1. SrIn3Bi2 [C2/m]: r2SCAN+rVV10 avg. Bader vol. (Sr) 21.3 Å^3, avg. Bader vol. (In) 29.0 Å^3, avg. Bader vol. (Bi) 40.7 Å^3
2. NbVSe4 [P-6m2]: r2SCAN+rVV10 avg. Bader vol. (Nb) 13.6 Å^3, avg. Bader vol. (V) 10.1 Å^3, avg. Bader vol. (Se) 26.5 Å^3
3. Mg4ZnIn7 [P-3m1]: r2SCAN avg. Bader vol. (Mg) 8.7 Å^3, avg. Bader vol. (Zn) 18.3 Å^3, avg. Bader vol. (In) 32.2 Å^3
4. CeEuOS2 [P4/nmm]: r2SCAN avg. Bader vol. (Ce) 17.9 Å^3, avg. Bader vol. (Eu) 18.2 Å^3, avg. Bader vol. (O) 11.5 Å^3, avg. Bader vol. (S) 30.3 Å^3
5. CaLaMgIn [F-43m]: r2SCAN avg. Bader vol. (Ca) 16.2 Å^3, avg. Bader vol. (La) 29.7 Å^3, avg. Bader vol. (Mg) 28.4 Å^3, avg. Bader vol. (In) 46.0 Å^3
6. Ca2Au3In [Fmmm]: r2SCAN avg. Bader vol. (Ca) 13.9 Å^3, avg. Bader vol. (Au) 28.9 Å^3, avg. Bader vol. (In) 24.7 Å^3
7. Y4Ag3In2 [C2/m]: r2SCAN avg. Bader vol. (Y) 17.9 Å^3, avg. Bader vol. (Ag) 27.7 Å^3, avg. Bader vol. (In) 32.4 Å^3
8. TaNiIrZn [I-4m2]: r2SCAN avg. Bader vol. (Ta) 12.7 Å^3, avg. Bader vol. (Ni) 12.1 Å^3, avg. Bader vol. (Ir) 19.5 Å^3, avg. Bader vol. (Zn) 11.2 Å^3
9. TlNdAg2S3 [Pnma]: r2SCAN avg. Bader vol. (Tl) 28.7 Å^3, avg. Bader vol. (Ag) 19.6 Å^3, avg. Bader vol. (Nd) 18.9 Å^3, avg. Bader vol. (S) 26.6 Å^3
10. Sr6N3ClF2 [P-3m1]: r2SCAN avg. Bader vol. (Sr) 18.7 Å^3, avg. Bader vol. (N) 21.6 Å^3, avg. Bader vol. (Cl) 30.7 Å^3, avg. Bader vol. (F) 17.2 Å^3
11. CuZrTiS4 [Imma]: r2SCAN avg. Bader vol. (Cu) 13.7 Å^3, avg. Bader vol. (Zr) 12.5 Å^3, avg. Bader vol. (Ti) 9.5 Å^3, avg. Bader vol. (S) 24.3 Å^3
12. Au2ZnBi [P21/m]: r2SCAN avg. Bader vol. (Au) 22.0 Å^3, avg. Bader vol. (Zn) 12.9 Å^3, avg. Bader vol. (Bi) 24.7 Å^3